## orthorhombic PdPtGe₂ (010) (#26), thickness t = 18.8 Å
WC results
remark: doubtful: it includes the strain energy of another functional's geometry
surface energy per unit area: 1.91 J m⁻²

## monoclinic Ge₅SiN₈ (#6), In on the Ge site (InGe) (site 3 of 5), 20% In substitution
HSE06+D3(BJ) results
remark: doubtful: the run may have ended in a false, metastable or unconverged electronic or spin state
calculated largest Eg near the Fermi energy: 2.130 eV
calculated HOMO-LUMO energy gap ΔEHL: 0.000 eV
net spin magnetization integrated over the cell: 0.250 Bohr magnetons
maximum spin magnetic moment on a single atom: 0.296 Bohr magnetons

## CuAl₂, thin (100)-oriented layer, ~13 Å thick
DFT-PBE results
length of lattice vector a: 2.785 angstrom
b-axis lattice constant: 4.651 angstrom
average nearest-neighbour interatomic distance: 2.633 angstrom
thickness excluding van der Waals radii: 11.43 angstrom

## monoclinic BiSbTe₃ (#10), 2D sheet, layer count 3
r2SCAN+rVV10+SOC results
remark: doubtful: it includes the strain energy of another functional's geometry
cleaving energy: 0.29 J m⁻²

## rhombohedral GaInS₃ (#161)
PET-OMAD-S (machine-learned potential) results
bulk modulus B: 79 GPa

## tetragonal ZrHfSr₂O₆ (#124)
DFT (LDA) results
remark: doubtful: it includes the strain energy of another functional's geometry
formation energy: -3.70 eV/atom

## trigonal Mo₂S₃Te (#156), neutral O interstitial (Oᵢ), cell size N_atoms = 24
DFT-PBEsol results
calculated largest Eg near the Fermi energy: 0.208 eV
calculated HOMO-LUMO energy gap ΔEHL: 0.208 eV

## rhombohedral AlBN₂ (11-20) (#160), thickness t = 7.2 Å
HSE06@PBE results
ionization energy: 5.76 eV

## rhombohedral Au₁₀SbAs (#155)
PET-OMAD-S (machine-learned potential) results
formation energy: 0.07 eV/atom

## orthorhombic Ni₃CoSi₈ (#47), Mn on the Ni site (MnNi) (site 1 of 2), substitution level 1/6
DFT-PBE results
length of lattice vector a: 3.806 angstrom
b-axis lattice constant: 5.433 angstrom
c-axis lattice parameter: 7.626 angstrom
average nearest-neighbor distance at the 8-coordinate dopant site: 2.326 angstrom
atomic volume change ΔΩ/Ω0: -0.252 %

## orthorhombic Pd₂GeSi (#31)
PET-OMAD-S (machine-learned potential) results
G_VRH: 53.61 GPa
E_Hill: 143.4 GPa

## orthorhombic zirconium germanate (ZrGeO₄) (#65), (010) facet, thickness t = 13.5 Å
DFT (r2SCAN) results
electron affinity χ: 5.83 eV

## As₄P₃Br₃, neutral P vacancy (VP) (site 2 of 3) in a sheet, cell size N_atoms = 30
DFT (LDA) results
net spin magnetization integrated over the cell: 0.958 Bohr magnetons
maximum spin magnetic moment on a single atom: 0.237 Bohr magnetons

## monoclinic Ni₂PtPdTi₄Si₄ (#6)
DFT-PBE results
avg. distance from Pt to its 12 NNs: 2.716 angstrom
avg. distance from Pd to its 12 NNs: 2.719 angstrom

## YScN2, (110) film, about 10 Å thick ({100} on the underlying cubic axes), with Al for the outermost Y
DFT (LDA) results
ionization energy: 4.97 eV

## tetragonal Ga₂LiNaS₄ (#82)
DFT-PBEsol results
theoretical density: 2.848 g/cm3
average nearest-neighbour interatomic distance: 2.370 angstrom
avg. distance from Na to its 4 NNs: 2.686 angstrom
avg. distance from Li to its 4 NNs: 2.516 angstrom

## rhombohedral Si₉C (#160), neutral Si vacancy (VSi) (site 6 of 9), 40-atom cell, C-rich growth conditions
DFT-PBEsol results
defect formation enthalpy ΔHf: 2.77 eV

## trigonal In₃PAsSb (#156)
DFT-PBEsol results
calculated E_gap: 0.00 eV

## tetragonal Ga₂NiSe₄ (101) (#121), thickness t = 4.9 Å
DFT-PBE results
remark: doubtful: the gap is so narrow that the bands may be crossed or inverted
calculated E_gap: 0.10 eV

## monoclinic WNbTe₄ (#8), 2D sheet, layer count 2
vdW-DF-cx results
vacuum work function: 5.10 eV

## rhombohedral GaY₃O₆ (#146)
DFT-PBEsol results
electron band mass: 0.44 m₀

## orthorhombic NbTaSb₂ (#44)
PET-OMAD-S (machine-learned potential) results
formation energy: -0.13 eV/atom

## InAlO3 (R3c), (11-20) surface, 5.2 Å film
DFT-PBEsol results
electron affinity χ: 4.83 eV

## NiO8ICl (R3)
r2SCAN+rVV10 results
electron band mass: 0.78 m₀

## GeSb2SeTe3 (R3m), sheet, 1 layer
hybrid DFT (HSE06) results
calculated E_gap: 1.00 eV

## tetragonal Mn₂LaSi₂ (101) (#139), thickness t = 7.5 Å
DFT-PBE results
total magnetic moment per atom: 0.92 μ_B/atom

## cubic perovskite rubidium magnesium fluoride, neutral Mg vacancy (VMg), cell size N_atoms = 40
DFT (r2SCAN) results
calculated largest Eg near the Fermi energy: 8.404 eV
calculated HOMO-LUMO energy gap ΔEHL: 0.000 eV

## trigonal Mo₂W (10-10) (#164), thickness t = 11.5 Å
DFT-PBE results
vacuum work function: 4.04 eV

## hexagonal CaKCO₃F (#187), neutral Ca vacancy (VCa), supercell size: 28 atoms, reference: pure elements
PW91 results
remark: doubtful: it includes the strain energy of another functional's geometry
defect formation enthalpy ΔHf: 9.80 eV

## tetragonal AuLiO (#139)
PET-OMat-S (machine-learned potential) results
volume: 13.8 Å³/atom

## InAlN2 (R3m), neutral N vacancy (next to 3 Al and 1 In), 28-atom cell
PBE+D4 results
remark: doubtful
net spin magnetization integrated over the cell: 0.003 Bohr magnetons
maximum spin magnetic moment on a single atom: 0.000 Bohr magnetons

## rhombohedral AlGaP₂ (#160), neutral Ga on the Al site (GaAl), cell size N_atoms = 28
DFT (r2SCAN) results
mean outward relaxation of the nearest neighbours around the defect: -0.008 angstrom
maximum host-atom displacement: 0.016 angstrom